Calculated properties

formula & space group & case & theory & remark & highest Γ-point phonon frequency [cm-1] \\
\hline
Sr2CuInO3S & P4/nmm & +1.6% biaxial strain in the (001) plane, other dimensions held & HSE06 & without LO-TO splitting & 611 \\
tetragonal YCrSi & P4/nmm & - & r2SCAN & not the ground state; doubtful; without LO-TO splitting & 387 \\
triclinic C$_{2}$F$_{6}$O$_{3}$ & P$\bar{1}$ & at p = 3 GPa & HSE06+D3(BJ) & without LO-TO splitting & 1340 \\
tetragonal BaLaS$_{2}$F & P4/nmm & ε$_{biax}$ = +1% in the (100) plane & r2SCAN & without LO-TO splitting & 366 \\
rhombohedral Ti$_{3}$S & R$\bar{3}$c & - & PET-OMat-S (machine-learned potential) & without LO-TO splitting & 480 \\
cubic Rb$_{2}$SrOsO$_{6}$ & Fm$\bar{3}$m & - & r2SCAN+D3(BJ) & without LO-TO splitting & 856 \\
monoclinic Cu$_{2}$B$_{2}$S$_{3}$Se & C2 & ε$_{biax}$ = -2% in the (001) plane & r2SCAN & without LO-TO splitting & 672 \\
orthorhombic Ti$_{3}$Co & Immm & shear strain of +3% between the [100] and [001] directions & PBEsol & without LO-TO splitting & 314 \\
rhombohedral In$_{3}$Al$_{2}$P$_{3}$Sb$_{2}$ & R3m & constrained to the In$_{3}$Al$_{2}$As$_{3}$Sb$_{2}$ lattice & r2SCAN & without LO-TO splitting & 400 \\
orthorhombic Cd$_{3}$ZnSe$_{4}$ & Amm2 & shear strain of +3.6% between the [010] and [100] directions & Stillinger-Weber (force field) & without LO-TO splitting & 303 \\
orthorhombic NbVO$_{5}$ & Pmn2$_{1}$ & biaxially strained by +2.4% in the (001) plane, cell otherwise fixed & PBEsol & without LO-TO splitting & 969 \\
tetragonal MgZnS$_{2}$ & I$\bar{4}$2d & - & HSE06 & without LO-TO splitting & 352 \\